First-principles data

Zr2Ni6Ga (space group P-3m1) by r2SCAN => plasma frequency 3.54 eV, rms Fermi velocity ⟨v_F²⟩^(1/2) 3.43 ×10⁵ m/s, ρλ 14.4 ×10⁻¹⁶ Ω m², min. plasma freq. 3.15 eV, max. plasma freq. 4.22 eV, product of resistivity and electron mean free path along the most favourable axis 11.3 ×10⁻¹⁶ Ω m²
Sr2MgCu3Ge4 (space group P-4m2) by r2SCAN => plasma frequency 4.47 eV, rms Fermi velocity ⟨v_F²⟩^(1/2) 6.48 ×10⁵ m/s, ρλ 16.7 ×10⁻¹⁶ Ω m², min. plasma freq. 3.32 eV, max. plasma freq. 4.94 eV, product of resistivity and electron mean free path along the most favourable axis 13.8 ×10⁻¹⁶ Ω m²
monoclinic Ru₂Ca₂Ge₂C (space group C2/m, #12) by r2SCAN => plasma frequency 3.46 eV, rms Fermi velocity ⟨v_F²⟩^(1/2) 4.85 ×10⁵ m/s, ρλ 21.6 ×10⁻¹⁶ Ω m², min. plasma freq. 1.89 eV, max. plasma freq. 4.16 eV, product of resistivity and electron mean free path along the most favourable axis 14.7 ×10⁻¹⁶ Ω m²
CsCl-type RuYb by r2SCAN => plasma frequency 6.43 eV, rms Fermi velocity ⟨v_F²⟩^(1/2) 4.41 ×10⁵ m/s, ρλ 6.94 ×10⁻¹⁶ Ω m²
rhombohedral calcium ruthenium trioxide (space group R3̄c, #167) by r2SCAN => plasma frequency 2.55 eV, rms Fermi velocity ⟨v_F²⟩^(1/2) 2.81 ×10⁵ m/s, ρλ 24.4 ×10⁻¹⁶ Ω m², degree of spin polarization of the current -100 %
monoclinic Rh₂Ca₃Ge₄ (space group C2/m, #12) by r2SCAN => plasma frequency 3.09 eV, rms Fermi velocity ⟨v_F²⟩^(1/2) 3.84 ×10⁵ m/s, ρλ 21.0 ×10⁻¹⁶ Ω m², min. plasma freq. 2.31 eV, max. plasma freq. 3.46 eV, product of resistivity and electron mean free path along the most favourable axis 17.2 ×10⁻¹⁶ Ω m²
tetragonal Mo₅V₄Ti (space group P4/mmm, #123) by r2SCAN => plasma frequency 6.72 eV, rms Fermi velocity ⟨v_F²⟩^(1/2) 5.26 ×10⁵ m/s, ρλ 6.43 ×10⁻¹⁶ Ω m², min. plasma freq. 5.75 eV, max. plasma freq. 7.15 eV, product of resistivity and electron mean free path along the most favourable axis 5.66 ×10⁻¹⁶ Ω m²
Ag4Au8Sb (space group Pmm2) by r2SCAN => plasma frequency 6.08 eV, rms Fermi velocity ⟨v_F²⟩^(1/2) 9.61 ×10⁵ m/s, ρλ 13.6 ×10⁻¹⁶ Ω m², min. plasma freq. 4.64 eV, max. plasma freq. 7.23 eV, product of resistivity and electron mean free path along the most favourable axis 9.38 ×10⁻¹⁶ Ω m²